Computed values

Within PBEsol, the band of the antisymmetric Si-O stretch of O bonded to two Si (one mode per cell) at the reacting site after the step O-H* + Si(nPr)Cl3 → O-Si(nPr)Cl2* + HCl on a-SiO₂ (4.1 OH/nm²) (lateral cell size 1.5 nm²) (remark: not checked against measurements; one small patch, and a learned potential made the glass; the product may have lower forms) is found to have a surface-normal component of the infrared intensity per cell of 240 km/mol.

The band of the N-H stretch of NH bonded to two Si (3 modes per cell) on amorphous Si3N4 with 4.3 F and 4.3 NH per nm² (lateral cell size 1.2 nm²) was studied in PBEsol (remark: not checked against measurements; one small patch, and a learned potential made the glass), where its surface-normal component of the infrared intensity per cell equals 53 km/mol.

The band of the antisymmetric Hf-N stretch of N bonded to two C and Hf (mixed with the rock of CH3 bonded to N; 2 modes per cell) at the reacting site after the step Ge-H* + Hf(NMe2)4 → Ge-Hf(NMe2)3* + HNMe2 on 2×1-reconstructed (100) face of germanium with one hydrogen atom chemisorbed on every dimer atom (lateral cell size 1.3 nm²) was studied in PBEsol (remark: not checked against measurements; the product may have lower forms; rough, from few k-points), where its infrared band strength per cell, summed over the two in-plane axes equals 83 km/mol.

Within r2SCAN+rVV10, the band of the symmetric Si-H stretch of SiH2 bonded to two Si (one mode per cell) at the reacting site before the step SiH2* → Si* + H2(g) (bridging the two atoms of one dimer (Si and Si)) on otherwise clean Si(001)-2×1 (2.4 nm² cell) (remark: not checked against measurements; this method's intensities are noisy on Si and Ge, and weak ones by twofold or more) is found to have a surface-normal component of the infrared intensity per cell of 40 km/mol.

The band of the bend of OH bonded to two Hf (the 2nd highest in wavenumber of 3 such; one mode per cell) at the reacting site after the step OH* + EtSH → SEt* + H2O on hydroxylated m-HfO₂(1̄11) (2.3 terminal OH and 2.3 μ-OH per nm²) (lateral cell size 1.3 nm²) was studied in rev-vdW-DF2 (remark: not checked against measurements; the product may have lower forms), where its surface-normal component of the infrared intensity per cell equals 16 km/mol.

Within PBEsol, the band of the antisymmetric Zn-O stretch of O bonded to four Zn (mixed with the skeletal bend at Zn bonded to two F and two O; skeletal bend at Zn bonded to F and three O; 8 modes per cell) on fluorinated wurtzite ZnO(10-10), with 11.9 F per nm² (lateral cell size 1.3 nm²) (remark: not checked against measurements; rough, from few k-points) is found to have an infrared band strength per cell, summed over the two in-plane axes of 1200 km/mol.

The band of the Si-O stretch of OH bonded to Si (mixed with the motion of the slab's own bonds; the higher in wavenumber of 2 such; one mode per cell) on 4H-SiC(0001), with one OH on each top Si atom (1.0 nm² cell) was studied in r2SCAN+rVV10 (remark: not checked against measurements; an idealized termination), where its surface-normal component of the infrared intensity per cell equals 400 km/mol.

The band of the bend of OH bonded to two Al (the highest in wavenumber of 3 such; 6 modes per cell) at the reacting site before the step O-H* + Hf(MeCp)2Me(OMe) → O-Hf(MeCp)2(OMe)* + CH4 on hydroxylated α-Al2O3(0001), with 15.3 bridging OH per nm² (1.4 nm² cell) was studied in PBEsol (remark: not checked against measurements; rough, from few k-points), where its infrared band strength per cell, summed over the two in-plane axes equals 890 km/mol.

The band of the symmetric C-H stretch of CH3 bonded to O (one mode per cell) at the reacting site before the step OMe* + H* → MeOH (earlier: MeOH dissociates at a bond to H) on adsorbate-free Ru(0001) (lateral cell size 1.0 nm²) was studied in PBEsol (remark: not checked against measurements), where its surface-normal component of the infrared intensity per cell equals 20 km/mol.

Within rev-vdW-DF2, the band of the Ge-H stretch of GeH bonded to three Si (one mode per cell) on Si0.5Ge0.5(100), with OH on each dimer's Si and H on its Ge, on alternate sides of the row (1.2 nm² cell) (remark: not checked against measurements; one random arrangement of the alloy) is found to have a surface-normal component of the infrared intensity per cell of 12 km/mol.

Within PBEsol, the band of the bend of PH bonded to two In and P (the higher in wavenumber of 2 such; 4 modes per cell) on InP(100)-(2×2), ending in P dimers with one H each (lateral cell size 1.4 nm²) (remark: not checked against measurements) is found to have a surface-normal component of the infrared intensity per cell of 1.2 km/mol.

Within PBEsol, the band of the bend of GaH bonded to three N (mixed with the wag of H bonded to two Ga; 2 modes per cell) at the reacting site after the step H2(g) → H* + H* (at an adatom and the nearest rest atom (bare Ga and bare Ga)) on clean GaN(0001)-2×2 with Ga adatoms (1.0 nm² cell) (remark: not checked against measurements; the product may have lower forms; less sure, as it couples to atoms that were held) is found to have a surface-normal component of the infrared intensity per cell of 0.0 km/mol.

Within rev-vdW-DF2, the band of the symmetric Hf-Cl stretch of Cl bonded to Hf (mixed with the motion of the slab's own bonds; one mode per cell) at the reacting site after the step O-H* + HfCl4 → O-HfCl3* + HCl on hydroxylated MgO(111), with 13.1 bridging OH per nm² (lateral cell size 0.9 nm²) (remark: not checked against measurements; the product may have lower forms; less sure, as it couples to atoms that were held) is found to have a surface-normal component of the infrared intensity per cell of 36 km/mol.